Computed values

crystal  space group  system  theory  result
SrRu₂BGe₂  #123  barium substitutional on strontium, 1 in 4  vdW-DF-cx  density of states within about 0.4 eV of the Fermi level 0.431 states/eV per atom
Pd₃Ni₅Ge₄  #6  neutral interstitial carbon, 24-atom cell  SG4  density of states within about 0.4 eV of the Fermi level 0.481 states/eV per atom
Mn₃Sn₂Se₂  #166  -  PBEsol  density of states within about 0.4 eV of the Fermi level 0.556 states/eV per atom; spin polarisation near the Fermi level -19.14 %; largest spin moment on one atom 1.856 μB
ordered Ba₀.₅Sr₀.₁₂₅Ca₀.₃₇₅  #123  neutral strontium self-interstitial, 32-atom cell  PBEsol  density of states within about 0.4 eV of the Fermi level 1.482 states/eV per atom